RuCo$_3$ (10$\bar{1}$0) (P$\bar{3}$m1), slab thickness = 11.1 Å by DFT (PBEsol) -> magnetic moment per atom 1.19 μB per atom
Ni$_2$Ge$_3$O$_8$ (100) (C2/m), slab thickness = 14.1 Å by hybrid DFT (HSE06) -> magnetic moment per atom 0.31 μB per atom
AmOCl (100) (P4/nmm), slab thickness = 3.9 Å by PBEsol+U -> magnetic moment per atom 2.00 μB per atom
YMnFeSi$_2$ (I$\bar{4}$m2) by DFT (r2SCAN) -> magnetic moment per atom 0.57 μB per atom
ZrFe$_3$B$_2$ (P6/mmm) by DFT (r2SCAN) -> magnetic moment per atom 0.73 μB per atom
Cu$_3$O$_2$F$_2$ (P2$_1$/c) by r2SCAN+D3(BJ)-ATM -> magnetic moment per atom 0.43 μB per atom
SrMnNiGe2 (I-4m2), (100) surface, 8.3 Å film by DFT (r2SCAN) -> magnetic moment per atom 0.67 μB per atom
CsCrSe$_2$ (R3m) by mBEEF -> magnetic moment per atom 0.75 μB per atom
Ni$_5$Ge (Cmme) by BEEF-vdW -> magnetic moment per atom 0.13 μB per atom
RuFeAl$_2$ (110) (Fm$\bar{3}$m), slab thickness = 6.2 Å by DFT (PBEsol) -> magnetic moment per atom 0.56 μB per atom
RhCoZnSn (110) (F$\bar{4}$3m), slab thickness = 4.3 Å by DFT (r2SCAN) -> magnetic moment per atom 0.44 μB per atom
Ir$_2$NiO$_6$ (001) (P4$_2$/mnm), slab thickness = 18.5 Å by BEEF-vdW -> magnetic moment per atom 0.25 μB per atom
NaTmS$_2$ (R$\bar{3}$m) by PBEsol+SOC -> magnetic moment per atom 0.44 μB per atom
CuMoO4 (C2/c) by DFT (r2SCAN) -> magnetic moment per atom 0.17 μB per atom
Co3Pd (P63/mmc) by DFT (PBEsol) -> magnetic moment per atom 1.39 μB per atom
CrFe$_5$Ni$_6$ (100) (C2/m), slab thickness = 6.1 Å by DFT (PBEsol) (remark: doubtful) -> magnetic moment per atom 1.09 μB per atom